Calculated properties

Crystal & Space group & Theory & Computed least direct gap with spin-orbit coupling [eV] \\
\hline
Rb6I5Cl & C2/m & r2SCAN+rVV10 & 4.10 \\
HgC4N2H4Cl2 & C2/m & r2SCAN+rVV10 & 2.60 \\
Tl2CaCdF6 & P4/mmm & r2SCAN & 4.47 \\
RbSbS2 & P-1 & r2SCAN+rVV10 & 2.20 \\
CuAuI2 & Pm & r2SCAN+rVV10 & 0.36 \\
InAlSnF6 & Cm & r2SCAN+rVV10 & 3.73 \\
Pb2HgI4 & R-3m & r2SCAN+rVV10 & 1.44 \\
SnOF2 & P21 & r2SCAN & 2.12 \\
Ac(CN2)F & P21/m & r2SCAN & 4.18 \\
PtS6Cl2 & P-1 & r2SCAN+rVV10 & 1.74 \\
Pb4TeBr6 & Cm & r2SCAN+rVV10 & 1.46 \\
BaPtBr4 & I-4m2 & r2SCAN+rVV10 & 1.62 \\
LiSr3BiO6 & C2/c & r2SCAN & 2.97 \\
K3BiP2S8 & P212121 & r2SCAN+rVV10 & 1.79 \\
NaAgSnCl4 & Imma & r2SCAN+rVV10 & 3.00 \\
TlInZrSe3 & P21/m & r2SCAN+rVV10 & 0.39 \\